Simulation summary

At the ωB97M-V//ωB97X-D3(BJ) level, La(OH)⁺ → La⁺ + OH (gas phase) (remark: not checked against measurements; an atom's spin-orbit lowering may be too small) shows a dissociation energy (T = 0 K) of 5.55 eV.
At the optB88-vdW//rev-vdW-DF2 level, the reaction Ru(acac)2(CO)2(g) + 3 AlH3(N(CH3)3)(g) → Ru(s) + 3 AlH2(acac)(g) + 3/2 N(CH3)3(g) + 3/2 HCN(g) + 4 H2(g) (acac: acetylacetonate) (remark: this method missed its lab check, putting depositions too far uphill) shows a reaction energy (electronic) of -0.71 eV, a thermodynamic driving force as ΔG of reaction at 200 °C, each gas at 1 bar of -5.50 eV, a thermodynamic driving force as ΔG of reaction at 300 °C, each gas at 1 bar of -6.33 eV and a thermodynamic driving force as ΔG of reaction at 400 °C, each gas at 1 bar of -7.17 eV.